formula; system; method; mean in-plane stiffness (2D Young's modulus) [N/m]
zinc dichloride; isolated sheet; PBE; 30.90
WSSe; isolated sheet; PBEsol; 123.9
PtSSe; isolated sheet; PET-OMat-S+D3(BJ) (machine-learned potential); 60.37
GeSnF2I2; isolated sheet; LDA; 60.63